Simulation summary

Hg3SnS2Te2 (P4/mmm)
functional: DFT (PBEsol)
E_f: -0.12 eV per atom

rhombohedral strontium magnesium selenide SrMgSe2 (#166)
functional: DFT (PBE)
E_f: -1.60 eV per atom

hexagonal TiReS2Se2 (#187)
functional: PET-OMat-S (machine-learned potential)
remark: doubtful: it includes the strain energy of another functional's geometry
E_f: -0.61 eV per atom

monoclinic hafnium titanium chloride HfTiCl8 (#3)
functional: r2SCAN meta-GGA
remark: doubtful: it includes the strain energy of another functional's geometry
E_f: -1.96 eV per atom